Simulation summary

crystal	symmetry	system	functional	remark	result
BAs	F-43m	intrinsic stacking fault on (111), under 3% compressive strain along the plane's normal, counting the work against that constant stress, repeated every 46 Å	HSE06 on r²SCAN geometries	not checked against measurements; a shift away from the gap comes only from the repetition	computed BGN -0.032 eV; valence band maximum relative to that of the perfect crystal -0.020 eV; conduction band offset relative to the perfect crystal (positive upward) 0.012 eV
PbTe	Fm-3m	coherent twin boundary through the cations on (111), repeated every 30 Å	TASK on r²SCAN geometries	not checked against measurements; a shift away from the gap comes only from the repetition	computed BGN 0.063 eV; valence band maximum relative to that of the perfect crystal -0.033 eV; conduction band offset relative to the perfect crystal (positive upward) -0.096 eV
BeTe	F-43m	inclusion of four hexagonally stacked layers on (111), both faces together, repeated every 52 Å	DFT-r2SCAN	not checked against measurements; a shift away from the gap comes only from the repetition	computed BGN 0.001 eV; valence band maximum relative to that of the perfect crystal 0.042 eV; conduction band offset relative to the perfect crystal (positive upward) 0.040 eV
gallium arsenide GaAs	F-43m	embedded four-layer slab with hexagonal stacking on (111), both interfaces combined, period 52 Å	HSE06 on r²SCAN geometries	not checked against measurements; a shift away from the gap comes only from the repetition	computed BGN 0.031 eV; valence band maximum relative to that of the perfect crystal 0.048 eV; conduction band offset relative to the perfect crystal (positive upward) 0.018 eV
ZnSe	F-43m	antiphase boundary on (110), after sliding sideways from the ideal structure, under 3% tensile strain along the plane's normal, counting the work against that constant stress, repeated every 31 Å	TASK on r²SCAN geometries	not checked against measurements	computed BGN 1.555 eV; valence band maximum relative to that of the perfect crystal 0.718 eV; conduction band offset relative to the perfect crystal (positive upward) -0.837 eV
cadmium sulfide CdS	P6₃mc	(0001) intrinsic stacking fault with ...ABABCACA... stacking, εxx = εyy = +2% with x and y in the plane, one per 46 Å in a periodic cell	HSE06 on r²SCAN geometries	not checked against measurements	computed BGN 0.037 eV; valence band maximum relative to that of the perfect crystal 0.012 eV; conduction band offset relative to the perfect crystal (positive upward) -0.024 eV; computed band gap of the unfaulted crystal 2.121 eV
aluminum arsenide AlAs	F-43m	CTB on (111), rotation twin, +3% strain along the plane normal (tension positive), mechanical work at that constant stress taken into account, period 34 Å	DFT-r2SCAN	not checked against measurements; a shift away from the gap comes only from the repetition	computed BGN -0.042 eV; valence band maximum relative to that of the perfect crystal 0.010 eV; conduction band offset relative to the perfect crystal (positive upward) 0.052 eV
aluminum antimonide AlSb	F-43m	(111) intrinsic stacking fault, ε⊥ = +3% (tension positive), energies as enthalpies at the resulting constant normal stress, period 51 Å	TASK on r²SCAN geometries	not checked against measurements; a shift away from the gap comes only from the repetition	computed BGN 0.008 eV; valence band maximum relative to that of the perfect crystal 0.018 eV; conduction band offset relative to the perfect crystal (positive upward) 0.010 eV
zinc sulfide ZnS	F-43m	(111) intrinsic stacking fault, εxx = εyy = +2% with x and y in the plane, one per 52 Å in a periodic cell	DFT-r2SCAN	not checked against measurements; a shift away from the gap comes only from the repetition	computed BGN -0.017 eV; valence band maximum relative to that of the perfect crystal -0.007 eV; conduction band offset relative to the perfect crystal (positive upward) 0.010 eV
GaP	P63mc	I3 (T2) stacking fault on (0001), repeated every 51 Å	HSE06 on r²SCAN geometries	a shift away from the gap comes only from the repetition	computed BGN 0.005 eV; valence band maximum relative to that of the perfect crystal -0.009 eV; conduction band offset relative to the perfect crystal (positive upward) -0.014 eV
beryllium oxide BeO	P6₃mc	prismatic-plane stacking fault on (11-20), periodic array of 1/2[1-101] faults at 30 Å intervals	DFT-r2SCAN	not checked against measurements	computed BGN 0.349 eV; valence band maximum relative to that of the perfect crystal 0.053 eV; conduction band offset relative to the perfect crystal (positive upward) -0.296 eV
cadmium telluride CdTe	F-43m	(111) intrinsic stacking fault, εxx = εyy = +2% with x and y in the plane, one per 52 Å in a periodic cell	HSE06 on r²SCAN geometries	not checked against measurements; a shift away from the gap comes only from the repetition	computed BGN -0.013 eV; valence band maximum relative to that of the perfect crystal -0.006 eV; conduction band offset relative to the perfect crystal (positive upward) 0.007 eV
CdSe	P63mc	prismatic stacking fault on (11-20), with a shift of 1/2[1-101], repeated every 31 Å	HSE06 on r²SCAN geometries	not checked against measurements; a shift away from the gap comes only from the repetition	computed BGN 0.032 eV; valence band maximum relative to that of the perfect crystal 0.060 eV; conduction band offset relative to the perfect crystal (positive upward) 0.028 eV
gallium antimonide GaSb	F-43m	APB on (110), εxx = εyy = +2% with x and y in the plane, one per 30 Å in a periodic cell	DFT-r2SCAN	not checked against measurements; a shift away from the gap comes only from the repetition	computed BGN 0.053 eV; valence band maximum relative to that of the perfect crystal 0.117 eV; conduction band offset relative to the perfect crystal (positive upward) 0.063 eV
BN	P6₃mc	growth-type intrinsic stacking fault (I1) on (0001), spacing between periodic images d = 48 Å	TASK on r²SCAN geometries	not checked against measurements; a shift away from the gap comes only from the repetition	computed BGN -0.050 eV; valence band maximum relative to that of the perfect crystal -0.002 eV; conduction band offset relative to the perfect crystal (positive upward) 0.049 eV
Ge	Fd-3m	(111) intrinsic stacking fault, in-plane biaxial strain of −2% (negative = compressive), periodic array with 46 Å spacing	TASK on r²SCAN geometries	not checked against measurements; a shift away from the gap comes only from the repetition	computed BGN -0.003 eV; valence band maximum relative to that of the perfect crystal 0.038 eV; conduction band offset relative to the perfect crystal (positive upward) 0.041 eV
InN	P63mc	inversion domain boundary of the type IDB* on (10-10), under 3% compressive strain along the plane's normal, counting the work against that constant stress, repeated every 30 Å	TASK on r²SCAN geometries	not checked against measurements; a shift away from the gap comes only from the repetition	computed BGN -0.018 eV; valence band maximum relative to that of the perfect crystal 0.005 eV; conduction band offset relative to the perfect crystal (positive upward) 0.022 eV
SiC	P63mc	double Shockley stacking fault (6,2) on (0001), 4H polytype, Zhdanov numbers counted towards the Si face, under 3% tensile strain along the plane's normal, counting the work against that constant stress, repeated every 52 Å	TASK on r²SCAN geometries	not checked against measurements	computed BGN 0.605 eV; valence band maximum relative to that of the perfect crystal 0.032 eV; conduction band offset relative to the perfect crystal (positive upward) -0.573 eV
indium phosphide InP	F-43m	extrinsic-type stacking fault on the (111) plane, spacing between periodic images d = 55 Å	DFT-r2SCAN	not checked against measurements; a shift away from the gap comes only from the repetition	computed BGN -0.004 eV; valence band maximum relative to that of the perfect crystal 0.008 eV; conduction band offset relative to the perfect crystal (positive upward) 0.012 eV
magnesium oxide MgO	Fm-3m	cation-plane coherent twin interface on (111), spacing between periodic images d = 30 Å	DFT-r2SCAN	not checked against measurements	computed BGN 0.505 eV; valence band maximum relative to that of the perfect crystal 0.014 eV; conduction band offset relative to the perfect crystal (positive upward) -0.492 eV
indium arsenide InAs	P6₃mc	cubic stacking inclusion, four layers thick, on (0001), both interfaces combined, period 57 Å	DFT-r2SCAN	not checked against measurements; a shift away from the gap comes only from the repetition	computed BGN 0.018 eV; valence band maximum relative to that of the perfect crystal -0.006 eV; conduction band offset relative to the perfect crystal (positive upward) -0.025 eV
PbS	Fm-3m	coherent twin boundary through the cations on (111), repeated every 31 Å	DFT-r2SCAN	not checked against measurements; a shift away from the gap comes only from the repetition	computed BGN -0.011 eV; valence band maximum relative to that of the perfect crystal -0.044 eV; conduction band offset relative to the perfect crystal (positive upward) -0.032 eV
C	Fd-3m	coherent twin boundary on (111), under 3% compressive strain along the plane's normal, counting the work against that constant stress, repeated every 36 Å	HSE06 on r²SCAN geometries	not checked against measurements; a shift away from the gap comes only from the repetition	computed BGN -0.040 eV; valence band maximum relative to that of the perfect crystal -0.014 eV; conduction band offset relative to the perfect crystal (positive upward) 0.026 eV
AlP	F-43m	shifted antiphase boundary on (110), after sliding sideways from the ideal structure, repeated every 30 Å	HSE06 on r²SCAN geometries	not checked against measurements; a shift away from the gap comes only from the repetition	computed BGN 0.181 eV; valence band maximum relative to that of the perfect crystal 0.217 eV; conduction band offset relative to the perfect crystal (positive upward) 0.036 eV